According to r²SCAN, SiGeO4 (space group P2221) (4 + 4 superlattice) has an electron effective mass of 0.79 m_e.

At the LDA level, MgSrPH (space group P-6m2) (remark: doubtful: it includes the strain energy of another functional's geometry) shows a formation energy of -0.94 eV/atom.

According to HSE, Ti3Ge (titanium germanide) (space group Cmcm) has a theoretical band gap of 0.00 eV.

When AlAu2 (phase not stated) is measured, the formation enthalpy is -25 kcal/mol (298 K). At the HSE level, MoSi2-type AlAu2 shows a formation energy of -0.33 eV/atom.

According to PBE0, CsAuHgSe2 (cesium gold mercury selenide) (space group Cmme) has a theoretical band gap of 2.71 eV.

In the lab, Au (Fm-3m) shows a band gap of 0 eV (a metal, no gap). At the HSE level, hcp Au (space group P63/mmc) shows a theoretical band gap of 0.00 eV.

According to OFR2, MoNi3 intermetallic (space group P4/mmm) (remark: doubtful) has a magnetic moment of 0.20 μB/atom.

According to GGA-PBEsol, Gd2B3C2 (space group Cmmm) has a formation energy of -0.53 eV/atom.

According to HSE, OsAl2 intermetallic (space group Pnma) has a density of states within about 0.4 eV of the Fermi level of 0.222 states/eV per atom.

At the optB88-vdW level, hexagonal close-packed Y shows a density of states within about 0.4 eV of the Fermi level of 1.720 states/eV per atom.

According to r²SCAN, Hg5ZnSeSTe4 (space group P3m1) (1 + 1 superlattice) has a volume of 31.7 Å³/atom.

At the HSE level, CrIr3 intermetallic (space group Pm-3m) shows a magnetic moment of 0.38 μB/atom.

At the HSE06+D3(BJ) level, a two-dimensional (2D) nanosheet of Ta2CSeTe (two layers, parallel, Te over C) (remark: doubtful) shows a work function of 5.03 eV.

At the GGA-PBEsol level, BaC2 (barium carbide) (space group C2/m) shows a volume of 22.5 Å³/atom.

At the PET-MAD-S 1.6 (machine-learned potential) level, Mg4Ta2Pd3Pt3 (space group Pmma) (2 + 2 superlattice) shows a shear modulus (Hill average) of 52.81 GPa, a Young's modulus (Hill average) of 138.4 GPa, a Poisson's ratio (Hill average) of 0.310, a longitudinal speed of sound in a polycrystal of 4.012 km/s, a transverse speed of sound in a polycrystal of 2.105 km/s and an elastic Debye temperature of 279.1 K.

At the AM05 level, CsKNbVN4 (space group Pmm2) (2 + 2 superlattice) (remark: doubtful: it includes the strain energy of another functional's geometry) shows a formation energy of -0.74 eV/atom.